Pb₃F₅Br (Cmc2₁, orthorhombic), at 4.5 GPa by DFT-LDA -> volume per atom 17 Å³/atom
Ti2AgIn (P4mm), -1% uniaxial strain along [100] by PET-OMat-S (machine-learned potential) -> volume per atom 19 Å³/atom